| Compound | Space group | System | Functional | Remark | Result |
|---|---|---|---|---|---|
| Ca3AuSn3Ge2 | P31m | - | r2SCAN-L | - | DOS within ~0.4 eV of EF 0.396 states/eV per atom |
| IrTi | P4/mmm, no. 123 | - | PBEsol | - | DOS within ~0.4 eV of EF 0.925 states/eV per atom |
| IrFe2Ti | F-43m, no. 216 | - | EV93 | - | DOS within ~0.4 eV of EF 0.477 states/eV per atom; spin polarization near EF -17.60 %; max. atomic spin moment ms 2.906 μ_B |
| In8N4P2SbAs | P1 | - | LDA | - | DOS within ~0.4 eV of EF 0.187 states/eV per atom |
| Ti4SiC2Sb | P-6m2, no. 187 | - | LAK | - | DOS within ~0.4 eV of EF 0.480 states/eV per atom |
| Al6Cu2AgNi | P3m1, no. 156 | manganese substituting for nickel, 1 in every 4 substituted | HSE06 | - | DOS within ~0.4 eV of EF 0.177 states/eV per atom |
| In8N3Sb5 | Cm, no. 8 | neutral indium vacancy (site 1 of 8), cell size N_atoms = 48 | PBEsol | - | DOS within ~0.4 eV of EF 0.280 states/eV per atom |
| AgPt3Sr2Sb4 | C222, no. 21 | potassium substituting for strontium, 1 in every 6 substituted | PBEsol | - | DOS within ~0.4 eV of EF 0.396 states/eV per atom |
| Zn2Ni3Ba | P6/mmm, no. 191 | neutral nickel-on-zinc antisite defect, cell size N_atoms = 36 | HSE06 | - | DOS within ~0.4 eV of EF 0.326 states/eV per atom |
| Zr3TaNb2N6 | P3m1 | Sb substituting for Nb (site 2 of 2), 1 in 8 | r2SCAN | - | DOS within ~0.4 eV of EF 0.326 states/eV per atom |
| In3CuSr | I4mm, no. 107 | zinc substituting for copper, 1 in every 5 substituted | r2SCAN | - | DOS within ~0.4 eV of EF 0.364 states/eV per atom |
| BiIn2Te | R-3m, no. 166 | neutral bismuth-on-indium antisite defect, cell size N_atoms = 28 | r2SCAN | doubtful | DOS within ~0.4 eV of EF 0.375 states/eV per atom |
| YbCoIn5 | P4/mmm | neutral In-on-Yb antisite, 28-atom cell | PBEsol | doubtful: the average over energy may be far from the value at the Fermi level itself, and can even change the other way | DOS within ~0.4 eV of EF 1.101 states/eV per atom |
| ZrP | R3m | Sb substituting for P (site 2 of 2), 1 in 14 | r2SCAN+SOC | - | DOS within ~0.4 eV of EF 0.317 states/eV per atom |
| TaPtSSe3 | P3m1 | neutral Se vacancy (site 3 of 3), 24-atom cell | rVV10 | - | DOS within ~0.4 eV of EF 0.464 states/eV per atom |
| Mo2Y2O7 pyrochlore | - | - | vdW-DF-C09 | - | DOS within ~0.4 eV of EF 0.769 states/eV per atom; max. atomic spin moment ms 0.003 μ_B |
| PtSn2TaSe8 | P3m1, no. 156 | - | LDA | - | DOS within ~0.4 eV of EF 0.241 states/eV per atom |
| In5NAs3Sb | R3m, no. 160 | selenium substituting for antimony, 1 in every 4 substituted | PBEsol | - | DOS within ~0.4 eV of EF 0.103 states/eV per atom |
| AlMoV4 | P4/mmm, no. 123 | neutral carbon interstitial defect, cell size N_atoms = 24 | r2SCAN | doubtful: the average over energy may be far from the value at the Fermi level itself, and can even change the other way | DOS within ~0.4 eV of EF 0.852 states/eV per atom |
| Cs4Rb2SbBi | P-6m2 | Sr substituting for Cs (next to 1 Bi, 4 Cs, 3 Rb and 3 Sb), 1 in 16 | PBEsol | - | DOS within ~0.4 eV of EF 0.242 states/eV per atom |
| rock-salt HfB | Fm-3m | - | HSE06 | - | DOS within ~0.4 eV of EF 0.454 states/eV per atom |
| Nb2GaC MAX phase | P63/mmc | - | HSEsol | - | DOS within ~0.4 eV of EF 0.306 states/eV per atom |
| Ru7Mo3Nb4 | P2/m, no. 10 | tungsten substituting for molybdenum (8-fold site), 1 in every 6 substituted | r2SCAN | - | DOS within ~0.4 eV of EF 0.611 states/eV per atom |
| AlW2NbN4 | Pm, no. 6 | neutral nitrogen vacancy (site 2 of 4), cell size N_atoms = 32 | r2SCAN | - | DOS within ~0.4 eV of EF 0.311 states/eV per atom |